Simulation summary

According to GGA-PBEsol, a neutral O vacancy in Lu2O3 [Ia-3] (40-atom cell, O-rich) (remark: doubtful) has a formation energy of 6.6 eV.
At the GGA-PBE level, a neutral Rh-on-Zn antisite in ZnRh2O4 [Fd-3m] (56-atom cell, from the pure elements) shows a formation energy of 3.3 eV.